First-principles data

B1 BaSe, -1% strain applied along the [111] axis by LDA+SOC -> energy relative to the unstrained cell 0.448 meV/atom, uniaxial stress, positive in tension -0.404 GPa
rock salt CaS [Fm-3m], +1.6% (001) biaxial strain by MACE-MPA-0 (machine-learned potential) -> energy relative to the unstrained cell 4.820 meV/atom, mean in-plane stress, positive in tension 1.981 GPa
α-quartz SiO2 [P3121], (0001)-plane biaxial strain: +2.4%, cell clamped out of plane by GGA-PBEsol -> energy relative to the unstrained cell 2.493 meV/atom, mean in-plane stress, positive in tension 1.687 GPa
gallium aluminum oxide (GaAlO3) [R3m], +1% (0001) biaxial strain by PET-OMat-S+D3(BJ) (machine-learned potential) -> energy relative to the unstrained cell 1.832 meV/atom, mean in-plane stress, positive in tension 2.607 GPa